Computed values

SevenNet-l3i5 (machine-learned potential) predicts that Zr3SiO8 (P2/m, monoclinic) has a formation enthalpy of -3.0 eV atom⁻¹.
PBEsol gives Mg6AuAg (P4/mmm, tetragonal) (in the Mg6AuCu lattice) a mean nearest-neighbor separation of 2.944 Å and a ⟨d⟩ from the Ag site to its 12 NNs of 2.989 Å.
PBEsol gives PbHg2SSe2 (P-3m1, trigonal) a mean atomic volume of 24 Å3/atom.
LDA gives Ga3PAsSb (Cm, monoclinic) (remark: doubtful: it includes the strain energy of another functional's geometry) a formation enthalpy of -0.3 eV atom⁻¹.
PBE+D3(BJ) predicts that Sc2OSeTe (R3m, rhombohedral) has a DOS near EF (about ±0.2 eV) of 0.157 states/eV per atom.
PBEsol gives ordered Zr0.5Ti0.5O2 (I-4m2, tetragonal) (+0.5% [110] uniaxial strain) a mean lateral strain ε_lat of -0.209 %.
mBJ gives CuCo4InS8 (F-43m) (at 4 GPa) a computed energy gap of 1.1 eV.
PBE gives B2 TiCu (in the TiRu lattice) a c12 of 114.9 GPa, a c44 of 68.30 GPa and a maximum site-projected spin moment of 0.609 μB.
PBE predicts that Sr3Ca3Au2ZnHg (Amm2, orthorhombic) has a computed energy gap of 0.0 eV.
PBE predicts that Ru5Mo (P-3m1, trigonal) has a crystallographic density Dx of 11.78 g/cm3, a mean nearest-neighbor separation of 2.675 Å, an a-axis lattice constant of 2.738 Å, a lattice parameter c of 26.10 Å and a ⟨d⟩ from the Mo site to its 12 NNs of 2.736 Å.
PBEsol predicts that NiAlCo (P3m1, trigonal) has a DOS near EF (about ±0.4 eV) of 1.025 states/eV per atom and a maximum site-projected spin moment of 0.978 μB.
PBEsol predicts that LaAlTa2O8 (P2) (remark: doubtful: it includes the strain energy of another functional's geometry) has a formation enthalpy of -3.0 eV atom⁻¹.